Calculated properties

We ran HSE on the AlNi$_{2}$Nb(110) surface [P4/mmm, No. 123] (5.9 Å slab) (remark: doubtful) and found that its density of electronic states g(E) within roughly 0.2 eV on either side of the Fermi level is 0.492 states/eV per atom.